| formula | case | method | remark | net charge on Hf from ground-state IAO population analysis [e] |
|---|---|---|---|---|
| HfO2 (monoclinic, (001) orientation) on SiO2 (amorphous) | Hf atom (bonded to 6 O at 2.02 to 2.32 Å and 1 Hf at 3.73 Å; 2.1 Å from the defect's centre; 1.4 Å into the monoclinic HfO2 from the interface) at an O vacancy (charge 0; 1.8 Å into the monoclinic HfO2 from the interface) in a stack | HSE06 hybrid DFT | one small model of the interface | 1.35 |
| Si(001)/SiO2/HfO2 structure with aluminum incorporated in the gate dielectric | Hf atom (bonded to 5 O at 1.99 to 2.14 Å; 2.6 Å into the amorphous HfO2 from the SiO2/HfO2 interface nearest the channel's lower face) in a stack | HSE06 hybrid DFT | one small model of the interface | 1.59 |
| orthorhombic Hf0.5Zr0.5O2(100) film on an amorphous SiO2 substrate | Hf atom (bonded to 7 O at 1.93 to 2.26 Å; 2.7 Å from the defect's centre; 1.3 Å into the orthorhombic Hf0.5Zr0.5O2 from the interface) at interstitial H (charge +1; 4.0 Å into the orthorhombic Hf0.5Zr0.5O2 from the interface) in a stack | HSE06 hybrid DFT | one small model of the interface; the alloy is an ordered stand-in | 1.55 |
| all-amorphous HfO2-on-Al2O3 stack | Hf atom (bonded to 7 O at 2.02 to 2.60 Å; 4.9 Å into the amorphous HfO2 from the interface) in a stack | HSE06 hybrid DFT | one small model of the interface | 1.54 |
| all-amorphous HfO2-on-InGaZnO4 stack | Hf atom (bonded to 5 O at 1.96 to 2.12 Å; 2.9 Å from the defect's centre; 2.2 Å into the amorphous HfO2 from the interface) at an O vacancy with added H (charge +3; 0.2 Å into the amorphous InGaZnO4 from the interface) in a stack | HSE06 hybrid DFT | one small model of the interface; includes a wider rearrangement of the stack; atoms move off their sites; the passivant doesn't stay bonded at the defect | 1.56 |